Computed values

## a shorted capacitor of polar (Pca21) Hf0.5Zr0.5O2 (001) between W(110) electrodes, 8 cation planes thick, ordered alloy, bcc W strained to fit the film, abrupt single-domain model, polarization counted from cubic fluorite, with Ti in place of all the outermost cations at its top interface, polarized away from the top interface, at the interface that the polarization points toward
r²SCAN+rVV10 results
remark: not checked against measurements
density of atomic contacts across the interface between film-side O and electrode-side W: 8.8 per nm²
min. contact length (film O to electrode W): 2.02 Å
average contact length d$_{avg}$ from oxygen in the film to tungsten in the electrode: 2.09 Å
density of atomic contacts across the interface between film-side Zr and electrode-side W: 15.1 per nm²
min. contact length (film Zr to electrode W): 2.83 Å
average contact length d$_{avg}$ from zirconium in the film to tungsten in the electrode: 3.26 Å